Simulation summary

1. InGa₅Sb₆ (P2): r2SCAN lattice constant a 6.209 Å, lattice parameter b 6.213 Å, unit-cell parameter c 9.782 Å
2. Ti₃SiO₈ (P2/m), V_Ti[0] defect (site 1 of 2), 48-atom cell: r2SCAN calculated maximum gap around the Fermi energy 1.618 eV, calculated HOMO-LUMO gap 0.000 eV
3. Mo3WCr9 (R3m): PET-OMat-S (machine-learned potential) transverse elastic wave velocity in the polycrystal 2.642 km/s, Debye temperature (elastic) 376.8 K
4. ZrNbGa (P4/nmm), (100) surface, 5.7 Å film: r2SCAN D(E) averaged from about 0.2 eV below to about 0.2 eV above EF 1.053 states/eV per atom
5. In₄AlP₂Sb₃(010) surface (Cm), 4.4 Å film: EV93 electron affinity (EA) 3.15 eV
6. WAlO₄(110) surface (C2/m), 9.7 Å film: r2SCAN+rVV10 electron affinity (EA) 4.27 eV
7. ordered TlBr₀.₈I₀.₂(100) surface (C2/m), 13.5 Å film: mBEEF ionization energy 5.86 eV
8. BaAu₅(10-10) surface (P6/mmm), 8.0 Å film: rev-vdW-DF2 calculated band gap Eg 0.00 eV; vs experiment: bulk BaAu5 (P6/mmm): band gap = 0 eV (a metal, no gap)
9. beta-dimagnesium silicate, Mn_Si defect, 1 in 8: HISS (remark: doubtful: the cell isn't fully relaxed) calculated maximum gap around the Fermi energy 3.805 eV, calculated HOMO-LUMO gap 3.805 eV, total magnetic moment per cell 3 μ_B, largest atomic spin magnetic moment 2.525 μ_B; vs experiment: undoped Mg2SiO4 (forsterite, Pnma): band gap = 7.8 eV
10. Hf₅Fe₄Zn(110) surface (P4/mmm), 6.6 Å film: PBEsol D(E) averaged from about 0.2 eV below to about 0.2 eV above EF 1.056 states/eV per atom, spin polarisation near the Fermi level -26.30 %, largest atomic spin magnetic moment 1.135 μ_B
11. YSc2Pd4Zn (R-3m), (11-20) surface, 11.4 Å film: PBEsol WF 3.64 eV
12. cubic boron monophosphide(110) surface, 4.8 Å film: PBEsol surface energy σ 2.22 J m-2
13. YRhGa (Pnma): LDA D(E) averaged from about 0.4 eV below to about 0.4 eV above EF 0.602 states/eV per atom
14. Ti₃Pt₂PdZn₂Al (Amm2), V_Pt[0] defect, 27-atom cell: r2SCAN+SOC D(E) averaged from about 0.4 eV below to about 0.4 eV above EF 0.709 states/eV per atom
15. Sc₂PBi (R-3m): r2SCAN+SOC E_f -1.24 eV/atom
16. YbCuSb₂ (P4/nmm): r2SCAN-L D(E) averaged from about 0.2 eV below to about 0.2 eV above EF 0.325 states/eV per atom